Simulation summary

crystal  symmetry  system  theory  remark  vacancy–solute binding energy, positive for attraction [eV]
cubic trinickel silicide  #221  cadmium diffusion via vacancies, on Ni's site, paired with a vacancy of Ni  PBEsol on r2SCAN geometries  not checked against measurements  0.46
hexagonal Ti2AlC  #194  zirconium diffusion via vacancies, on Al's site, paired with a vacancy of Al  optB86b-vdW on r2SCAN geometries  not checked against measurements  0.03
cubic Mo3Al  #223  nickel diffusion via vacancies, on Mo's site, paired with a vacancy of Mo  optB86b-vdW on r2SCAN geometries  not checked against measurements  0.53
cubic ruthenium monosilicide  #221  rhenium diffusion via vacancies, on Ru's site, paired with a vacancy of Ru  optB86b-vdW on r2SCAN geometries  not checked against measurements  -0.12
NbN  P-6m2  Ni migration by the vacancy mechanism, on N's site, paired with a vacancy of N  DFT-r2SCAN  not checked against measurements  0.81
Ni2Si  Pnma  Ti migration by the vacancy mechanism, on Ni's site, paired with a vacancy of Ni, axes b < a < c  optB86b-vdW on r2SCAN geometries  not checked against measurements  0.24
Ru2Al3  I4/mmm  Zr migration by the vacancy mechanism, starting from Zr on Ru's site and a vacancy of Ru, whose lowest pair has Zr moved to Al's site  PBEsol on r2SCAN geometries  not checked against measurements; the host rearranges differently round the pair and the lone vacancy  0.22
trigonal ditantalum nitride  #162  gallium diffusion via vacancies, on Ta's site, paired with a vacancy of Ta  optB86b-vdW on r2SCAN geometries  not checked against measurements  0.62
Nb4N3  I4/mmm  Zn migration by the vacancy mechanism, on Nb's site, paired with a vacancy of Nb  optB86b-vdW on r2SCAN geometries  not checked against measurements  0.20
hexagonal hafnium diboride  #191  tungsten diffusion via vacancies, on Hf's site, paired with a vacancy of Hf  RPBE on r2SCAN geometries  not checked against measurements; may not be converged with the cell's size  0.63
orthorhombic molybdenum mononitride  #62  rhodium diffusion via vacancies, on Mo's site, paired with a vacancy of Mo, axes b < c < a  PBEsol on r2SCAN geometries  not checked against measurements; the perfect host can distort, which makes this less sure  0.32
TiB2  P6/mmm  Li migration by the vacancy mechanism, on Ti's site, paired with a vacancy of Ti  PBEsol on r2SCAN geometries  not checked against measurements; may not be converged with the cell's size  -0.41
MoP  P-6m2  Pt migration by the vacancy mechanism, on P's site, paired with a vacancy of P  DFT-r2SCAN  not checked against measurements  0.19
V2AlC  P63/mmc  Rh migration by the vacancy mechanism, on Al's site, paired with a vacancy of Al  DFT-r2SCAN  not checked against measurements  -0.06
cubic zirconium nitride  #225  osmium diffusion via vacancies, on Zr's site, paired with a vacancy of Zr  PBEsol on r2SCAN geometries  not checked against measurements; a structure wasn't relaxed in its final electronic state  0.40
cubic hafnium nitride  #225  tin diffusion via vacancies, on N's site, paired with a vacancy of N  DFT-r2SCAN  not checked against measurements  0.36